First-principles data

Task: estimate the HISS result for silicon at the arsenic position (site 2 of 2) in a sheet of As2O3 (1 in 8) (remark: doubtful).
Answer: ionization energy 6.0 eV

Q: What does Hartree-Fock give for AuCs3O in P63/mmc, #194 (remark: doubtful: the step to a band edge, which was taken from another method's bands, may not hold here)?
A: The computed maximum gap around the Fermi energy is 7.956 eV and the computed ε(lowest unoccupied) − ε(highest occupied) is 7.956 eV.